Calculated properties

| crystal | system | method | remark | result |
|---|---|---|---|---|
| fluorinated α-Al2O3(0001), with 10.2 F per nm² | ligand transfer F* + B(CH3)3 → CH3* + BF(CH3)2, which hands CH3 to a top Al atom (originally bonded to 2 O and 2 F), 1.37 nm² cell | HSE06-D3(BJ)//r2SCAN+rVV10 | r2SCAN+rVV10 missed its lab check on barriers; the starting site has a lower form | activation energy from the adsorbed state 0.35 eV; transition state energy with respect to the separated reactants 0.01 eV; energy barrier of the back reaction from the adsorbed products 0.22 eV |
| unpassivated NiO(100) surface | ligand transfer O* + CCl4 → O-CCl3* + Cl*, which hands Cl to a top Ni atom (originally bonded to 5 O), 1.38 nm² cell | r2SCAN+rVV10 | not checked against measurements; a spin crossing wasn't calculated; its electronic state is in doubt; other bonds change too | ETS − E_intermediate 1.32 eV; transition state energy with respect to the separated reactants 0.31 eV; activation barrier in the reverse direction 2.14 eV; overall activation barrier (maximum energy increase from any state to a subsequent one) 1.32 eV |
| β-Si3N4(0001) with F and NH coverages of 6.0 and 6.0 nm⁻² | etch step (*N)SiF3 + H(g) → *N• + SiHF3(g) (H• breaking the last Si-N back bond, from the Si side; once the site has reacted with 2 HF), 1.50 nm² cell | HSE06-D3(BJ)//r2SCAN+rVV10 with a ωB97M-V cluster correction | r2SCAN+rVV10 missed its lab check on barriers; a lower path may exist; semilocal DFT tends to lower or remove radicals' barriers | activation energy from the adsorbed state 1.04 eV; TS energy relative to isolated reactants 1.06 eV; energy barrier for the back reaction from the adsorbed product complex 0.52 eV; max(E_later − E_earlier) over all pairs of states on the reaction pathway, desorption included 1.06 eV |
| Si(111) whose top-layer Si atoms each carry one H | etch step Cl2(g) → Cl (on a further Si) + Cl (on a further Si), with the surface's Si-Si and Si-Si parted, and Si-H formed (the first reaction of Cl2 near the Si-Si back bond of (*Si)SiCl3; once the site has reacted with 2 HCl), 1.15 nm² cell | HSE06-D3(BJ)//r2SCAN+rVV10 | r2SCAN+rVV10 missed its lab check on barriers; another bond may react more easily; its electronic state is in doubt | activation energy from the adsorbed state 1.06 eV; transition state energy with respect to the separated reactants 0.77 eV; activation barrier in the reverse direction 1.58 eV; overall activation barrier (maximum energy increase from any state to a subsequent one) 1.06 eV |
| H-terminated GaN(0001) apart from the reaction site | reaction GeH4(g) + NH2* → NH(GeH3)* + H2(g) (exchange with a surface group; the two bonds swap partners) at a surface Ga atom, H on three top atoms in four, a neighbouring Ga bears H, 1.05 nm² cell | RPBE//r2SCAN+rVV10 | not checked against measurements; the surface rearranged as it relaxed | Ea (relative to an intermediate) 1.30 eV; ETS relative to separated reactants 0.79 eV; ΔE‡_rev (referenced to an intermediate) 0.90 eV |
| H-terminated Si0.5Ge0.5(100)-(2×1) with one H per dimer atom | etch step (*Ge)(*Si)(*SiH)GeH + HCl(g) → (*Ge)(*Si)GeHCl + *SiH2 (HCl breaking the Ge-Si dimer bond), at the Ge that starts bonded to H at 1.54, Si at 2.40, Si at 2.46 and Ge at 2.44 Å, whose 2.46 Å bond breaks, 1.22 nm² cell | RPBE//r2SCAN+rVV10 | r2SCAN+rVV10 missed its lab check on barriers; a lower path may exist; one random arrangement of the alloy | activation energy from the adsorbed state 1.53 eV; TS energy relative to isolated reactants 1.66 eV; backward activation energy Ea,b 1.90 eV; overall reaction barrier, taken as the greatest climb from any state to one after it 1.66 eV |
| amorphous Ta2O5 with 4.7 OH/nm² | reaction O-H* + O-Ta(NMe2)4* → (O)2Ta(NMe2)3* + HNMe2 (later ligand exchange; following O-H* + Ta(NMe2)5 → O-Ta(NMe2)4* + HNMe2; the grafted Ta is bonded to one O and one OH of the surface), 1.27 nm² cell | ωB97M-V//r2SCAN+rVV10 | r2SCAN+rVV10 missed its lab check on barriers; one patch of a glass that a learned potential made | activation energy from the start of the reaction path 0.02 eV; reverse barrier height with respect to the products in their adsorbed state 1.00 eV; max(Ej − Ei) over all states i and later states j of the reaction path, including the desorbed state 1.22 eV |
| (100)-oriented LiF surface | ligand transfer F* + SiHCl(CH3)2 → H* + SiFCl(CH3)2, which hands H to a top Li atom (originally bonded to 5 F), 1.18 nm² cell | ωB97M-V//r2SCAN+rVV10 | r2SCAN+rVV10 missed its lab check on barriers; a lower path may exist; a surface atom is also pulled from its site; the saddle may be that of another motion | activation energy from the adsorbed state 2.76 eV; transition state energy with respect to the separated reactants 2.42 eV; energy barrier of the back reaction from the adsorbed products 0.10 eV |
| bare Pd(111) | reaction WF6 → WF5* + F* (dissociative adsorption), 1.05 nm² cell | r2SCAN+rVV10 | this method missed its lab check on barriers; r2SCAN+rVV10's magnetism here may be an artefact | activation energy from the adsorbed state 0.98 eV; ETS relative to separated reactants 0.41 eV; ΔE‡_rev 0.27 eV; effective energy barrier (largest climb from any state to any later state on the path) 0.98 eV |
| m-ZrO2(-111) with a fluorinated surface holding 18.0 F atoms per nm² | etch step HCl(g) → Cl (on 1 Zr) + H (on 1 O), with the surface's Zr-F, Zr-F and Zr-F formed, and F-Zr, Zr-F and Zr-F parted (HCl splitting its H-Cl bond, starting over Zr and O), 1.33 nm² cell | r2SCAN+rVV10 | not checked against measurements; a higher saddle may lie on the way; the saddle covers only a later part of the step; the surface is metastable, as it has a lower form | activation energy from the adsorbed state 0.95 eV; TS energy relative to isolated reactants 0.57 eV; overall reaction barrier, taken as the greatest climb from any state to one after it 0.95 eV |
| α-cristobalite SiO2(101) at a hydroxyl coverage of 4.9 nm⁻² (one OH per silanol Si) | reaction O-H* + GeCl4 + pyridine → O-GeCl3* + pyridine·HCl (first ligand exchange), 1.63 nm² cell | HSE06-D3(BJ)//r2SCAN+rVV10 with a ωB97M-V cluster correction | r2SCAN+rVV10 missed its lab check on barriers | activation energy from the adsorbed state 0.49 eV; TS energy relative to isolated reactants -0.88 eV; barrier for the reverse step from an intermediate 0.93 eV; overall barrier Eb (biggest climb from any state to a downstream state, up to and including desorption) 1.48 eV |
| slab of Ge(111) whose top-layer atoms are each capped with one H | etch step (*Ge)GeH2Cl → *GeCl + GeH2(g) (GeH2 leaving), 1.25 nm² cell | RPBE//r2SCAN+rVV10 | r2SCAN+rVV10 missed its lab check on barriers; the products lie above the transition state; the saddle covers only part of the step | activation energy Ea 1.60 eV; max(E_later − E_earlier) over all pairs of states on the reaction pathway, desorption included 1.64 eV |